Q: What does HSEsol give for a Sn$_{Hf}$-Sn$_{Hf}$ pair in monoclinic HfO$_2$ (in its lowest form at each charge) (remark: its two charges lie on unlike sites or axes; not checked against measurements)?
A: The (0/2-) thermodynamic transition level above the valence band edge is 4.60 eV, the pressure derivative of the (0/-2) level position above the valence-band maximum is 59 meV/GPa and the linear pressure coefficient of E$_{CBM}$ − ε(0/-2) is -48 meV/GPa.

Q: What does rev-vdW-DF2 give for the reaction RhCp(CO)2* → Rh(CO)2* + (Cp)* on Rh(211) precovered with 11.2 H per nm² (1.78 nm² cell) (remark: this method missed its lab check on clean surfaces' barriers; an adsorbate's ring lies on the surface, and has nearly left its metal; only an estimate, as no saddle converged)?
A: The intrinsic activation energy of the surface step, from the adsorbed reactant is 0.67 eV.

Q: What does HISS give for a Si dangling bond (backed by three O) with added NH2 near the interface of nitrided SiO2 on Si(001) (5.9 Å into the amorphous SiO2 from interface 1) (remark: one site in one model; shallow levels aren't counted; a lower structure may be missing)?
A: The equilibrium charge state for any Fermi level position in the Si gap is 0.00 e.

Q: What does r2SCAN-D4//rev-vdW-DF2 give for gaseous CdC14H28N2S4 in the saturated vapor over solid Cd2(C7H14NS2)4 (C7H14NS2 has SMILES CC(C)N(C(=S)[S-])C(C)C) (molecular crystal, space group P21/c, 2 formula units per primitive cell) (remark: the same calculation in rev-vdW-DF2 missed its lab check on differences between like compounds; melting and decomposition are ignored; this method overstates metal-organics' vapor pressures, on average over tenfold)?
A: The mole fraction in the saturated vapor at a total pressure of 1 Torr is 1.

Task: estimate the harmonic transition-state theory on rev-vdW-DF2 result for the elementary step SiH$_2$Cl$_2$* → SiH$_2$Cl* + Cl* on the Si-precovered (7.6 per nm²) Si-terminated IrSi(011) surface, axes b < a < c (1.57 nm² cell) (remark: this method missed its lab check on clean surfaces' barriers).
Answer: log10 of the forward rate constant in s⁻¹ at 200 °C 7.1, log10 of the forward rate constant in s⁻¹ at 300 °C 7.9, log10 of the forward rate constant in s⁻¹ at 400 °C 8.5 and log10 of the reaction probability per incident gas molecule at 300 °C -4.3

Task: estimate the ωB97M-V//ωB97X-D3(BJ) result for the gas-phase dissociation MnCp(CO)2(PF3)⁻ → MnCp(CO)2 + PF3⁻ (remark: not checked against measurements; the double hybrid and the other functionals disagree; a ground state's spin is unsure).
Answer: dissociation energy at 0 K 2.51 eV

Q: What does PBEsol + harmonic transition-state theory on rescaled r2SCAN geometries and vibrations give for migration of the C interstitial in O2 Ru1 [P4$_2$/mnm, No. 136] (in the fastest direction, along [001], under 1 bar each of CH4 and H2, as if the solution stayed dilute and no compound formed) (remark: not checked against measurements; run without spin, though r2SCAN would give the crystal moments; one hop wasn't confirmed by a DFT saddle, so a barrier may be higher)?
A: The log10 permeability in atoms/(m·s) at 100 °C is -38.8, the log10 permeability in atoms/(m·s) at 400 °C is -9.5 and the log10 permeability in atoms/(m·s) at 800 °C is 4.3.

Task: estimate the HSE06 hybrid DFT result for an O vacancy near the interface of Hf0.5Zr0.5O2/SiO2 on Si(001) (1.7 Å into the amorphous Hf0.5Zr0.5O2 from interface 2, the first interface of SiO2 with Hf0.5Zr0.5O2, at a site bonded to 3 Hf, Fermi level at the VBM of Si, against O2 molecules) (remark: one site in one model; not checked against measurements).
Answer: E^f (q = +1) 5.12 eV and E^f (q = 0) 5.76 eV

Task: estimate the r2SCAN molecular dynamics result for one impact of a neutral 35 eV Ar atom on amorphous SiO$_2$ with 4.1 nm⁻² Si-CH$_3$ (incident along the normal, aimed at a point 0.1 Å from the middle of the widest gap between the top atoms, on a line that passes 1.83 Å from O 1.7 Å below the top and 1.53 Å from O 2.5 Å below the top, slab at 0 K, depths below the host's highest atom, negative above it) (remark: one trajectory, not a mean; a learned potential made the glass).
Answer: projectile nearest-neighbour distance after 1 fs 3.34 Å, projectile nearest-neighbour distance after 6 fs 2.93 Å, projectile nearest-neighbour distance after 11 fs 2.62 Å, projectile nearest-neighbour distance after 16 fs 2.39 Å, projectile nearest-neighbour distance after 21.1 fs 2.09 Å and projectile nearest-neighbour distance after 26.3 fs 1.98 Å

Q: What does binary-encounter-Bethe (BEB) theory on G0W0 levels//ωB97X-D3(BJ) give for gaseous SbCl2(NEt2) (name: dichloro(diethylamido)antimony) (remark: not checked against measurements)?
A: The electron kinetic energy at the ionisation cross-section peak (E$_{peak}$) is 69 eV.

Task: estimate the HSE06 on r2SCAN+rVV10 geometries result for a free-standing (110) slab of tetragonal (P42/nmc) ZrO$_2$ with 6 cation layers (indexed on a 3.6 × 3.6 × 5.2 Å cell, with 1 × (3 O replaced by 2 N) on each face per 26 Å² cell) (remark: not checked against measurements; it may have no barrier to the lower form; only metastable; the k-mesh can miss a band edge).
Answer: mean ionization potential (IP) of the top and bottom surfaces 7.37 eV, electron affinity referenced to the mean vacuum level of the two surfaces 3.37 eV and theoretical electronic band gap (counting any surface states) 4.01 eV

Task: estimate the r2SCAN meta-GGA result for an H atom (of a hydroxyl; nearest O at 0.977 and 1.73 Å; its O has Ga at 1.91 Å (which has 5 O), Zn at 2.15 Å (4 O)) at interstitial H (charge -1; as a hydroxyl; nearest metals Ga at 2.4 Å, In at 2.5 Å, Ga at 2.7 Å, Zn at 2.7 Å and In at 2.7 Å) in amorphous In-Ga-Zn oxide (In:Ga:Zn = 2:1:1) (remark: such values missed their lab check, which had only other elements; a learned potential made the glass; metals trap two of the electrons, and in HSE06 such forms are almost never as stable as charge +1; includes a lasting rearrangement of the glass).
Answer: nuclear quadrupole coupling constant C_Q of ²H 0.241 MHz and η$_Q$ 0.07

Q: What does rev-vdW-DF2 give for the reaction 2/11 Co(s) + Zn(C2H5)2(g) → 1/11 Co2Zn11(s) + 3/2 C(s) + 5/2 CH4(g) (remark: this method missed its lab check, putting depositions too far uphill)?
A: The electronic reaction energy ΔE$_r$ is -2.37 eV, the reaction free energy at 200 °C with each gas at 1 bar is -3.13 eV, the reaction free energy at 300 °C with each gas at 1 bar is -3.27 eV and the reaction free energy at 400 °C with each gas at 1 bar is -3.40 eV.

Task: estimate the PBEsol on HSE06 geometries result for a Mo$_{In}$-O$_{i}$ pair in bixbyite In$_2$O$_3$ [Ia$\bar{3}$, No. 206] (charge 0, spin 1/2, on the In site with 6 O at a mean 2.19 Å, about C1 symmetry, nucleus: In with 6 O at 2.09 to 2.20 Å, 3.89 Å from the atom with the most spin).
Answer: C$_Q$(¹¹⁵In) 133 MHz and net unpaired spin inside the atomic Voronoi polyhedron 0.006 electrons

Q: What does r2SCAN meta-GGA give for an N vacancy with added OH near the interface of Al2O3 on GaN(0001) (1.5 Å into the GaN from interface 1, the Ga face, (0001), of GaN against Al2O3) (remark: one site in one model; shallow levels aren't counted; the passivant doesn't stay bonded at the defect)?
A: The equilibrium charge state with E$_F$ = E$_{VBM}$ of GaN is 2 e and the q(E$_F$ = E$_{CBM}$), GaN is 0.00 e.

Q: What does HSE06//r2SCAN+rVV10 give for a lone Ga ad-atom directly on MgO(100), with no layer in between (remark: the same calculation in r2SCAN+rVV10 missed its lab check on barriers)?
A: The surface migration energy by the hopping mechanism, easiest direction is 0.110 eV.

Q: What does PBE0-D3(BJ)/SMD//B3LYP-D4 give for HF-induced Si–Si bond breaking in the water-solvated silicon model cluster SiH$_3$-SiH$_3$ (2 further explicit waters, etchant at 1 mol/L, associative path) (remark: this method missed its lab check; the change with temperature is unreliable)?
A: The log10 of the per-bond transition state theory rate in s⁻¹ at 80 °C in 1 M etchant is -5.2.

Task: estimate the TASK on r2SCAN geometries result for GaSb (space group F-43m) doped with 2.7×10²⁰ cm⁻³ Ge occupying 1.56% of the Ga sublattice (periodic array of neutral dopants, at the undoped r2SCAN+rVV10 lattice, no spin-orbit coupling) (remark: the same calculation in HSE06 missed its lab check).
Answer: theoretical ΔE$_g$ (undoped host, same electron density, jellium background) -0.001 eV

Task: estimate the ωB97M-V//ωB97X-D3(BJ) result for the gas-phase dissociation MgCp(NHtBu)⁺ → MgCp⁺ + NHtBu (remark: not checked against measurements).
Answer: dissociation energy at 0 K 2.65 eV

Q: What does r2SCAN meta-GGA give for Ge on Si's site next to O on C's site in 4H-SiC [P63mc] (in its lowest form at each charge) (remark: not checked against measurements)?
A: The P$_{min}$ (q = +2, E$_F$ at VBM), lowest principal value of the elastic dipole tensor P$_{ij}$ (P > 0 for expansion) is -1.9 eV, the elastic dipole tensor, middle principal component, q = +2, E$_F$ at VBM, positive if the defect expands the lattice is 5.0 eV and the maximum principal elastic dipole, charge +2, E$_F$ − E$_{VBM}$ = 0 (positive for expansion) is 5.0 eV.

Task: estimate the HSE06 hybrid DFT result for a N_3≡P configuration, P substituting for the dangling-bond Si, near the interface of Si$_3$N$_4$ on the polar Al$_{0.25}$Ga$_{0.75}$N faces (1.0 Å into the amorphous Si3N4 from interface 2, the N face, (000-1), of Al0.25Ga0.75N against Si3N4) (remark: one site in one model; not checked against measurements).
Answer: passivation reaction energy (negative if exothermic) exchanging atoms with black P and Si (Fermi level at mid-gap of Al0.25Ga0.75N) 2.09 eV

Q: What does r2SCAN+rVV10 give for F adsorbed on clean Ir(100), coverage 6.8 nm⁻² (1.18 nm² cell)?
A: The broken back-bond count per simulation cell is 0.

Q: What does HISS give for a C$_{O}$-V$_{O}$ pair in monoclinic Ga$_2$O$_3$ (on the O site with 4 Ga neighbours at a mean 2.01 Å and the O site with 3 Ga neighbours at a mean 1.87 Å, net spin 1 μB at charge +3 and 0 μB at charge +2) (remark: one charge is never the lowest (negative U); the pair isn't bound at some charges; the host also self-traps holes; such values missed their lab check)?
A: The vertical optical emission energy, defect to valence band, charge +2 before capture is 0.47 eV and the vertical photoionization energy for hole emission from charge state +3 is 3.19 eV.

Task: estimate the PBE0-D3(BJ)/SMD//B3LYP-D4 with no outer waters result for the reaction [Sb(OH)$_6$]⁻(aq) + C$_2$H$_2$O$_4$(aq) ⇌ [Sb(C$_2$O$_4$)(OH)$_4$]⁻(aq) + 2 H$_2$O (ligand, in any protonation state: oxalate) (remark: not checked against measurements, and ωB97M-V/SMD's mean absolute error on binding constants is 9.3 log units).
Answer: base-10 logarithm of the equilibrium constant at 25 °C 11.9